Simulation summary

- WCr (P4/nmm), (001)-oriented surface, 18.0 Å slab: HSE12s work function 4.32 eV
- RbBrF (I4/mmm): PBEsol shear modulus (Hill average) 8.55 GPa, Young's modulus (Hill average) 22.64 GPa, elastic constant C11 31.36 GPa, elastic constant C12 12.60 GPa, elastic constant C13 12.11 GPa, elastic constant C33 66.63 GPa
- Cu2HgSnS2Te2 (Fmm2), Na substituting for Hg, 1 in 4: r2SCAN+SOC density of states within about 0.4 eV of the Fermi level 0.314 states/eV per atom
- Zn₂NBr (Pna2₁): vdW-DF-cx (remark: doubtful: it includes the strain energy of another functional's geometry) formation energy -0.57 eV per atom
- AuAgIn₄ (P4/mmm), (101)-oriented surface, 11.3 Å slab: LDA (remark: doubtful: it includes the strain energy of another functional's geometry) surface energy 0.76 J/m²
- Mn₂Hf₂ZrS₈ (C2): r²SCAN hole mass (harmonic mean over directions) 0.554 m_e, largest spin moment on one atom 4.383 μB, energy of mixing from Mn2Zr3S8 and Mn2Hf3S8 in the C2/m structure -1.027 meV/atom
- TiV₂Mn (Immm), neutral manganese vacancy, 36-site supercell: PBEsol density of states within about 0.4 eV of the Fermi level 1.075 states/eV per atom
- TaNb₆Ru₇ (C2/m), (110)-oriented surface, 8.5 Å slab: r²SCAN mean distance to the nearest neighbour 2.579 Å, distance between the film's outermost nuclei 7.689 Å, shortest distance between two atoms 2.476 Å